Calculated properties

DFT (r2SCAN) predicts that a (1 0 1)-oriented surface of tetragonal Pt3Al (P4/mbm) has a work function of 5.2 eV.